First-principles data

compound  symmetry  method  lowest optical phonon at the zone centre (negative if imaginary) [cm⁻¹]
In2Ti3  R-3m, rhombohedral  PET-OMat-S (machine-learned potential)  112.4
Au8Ge  I4/mmm, tetragonal  PBEsol  46.94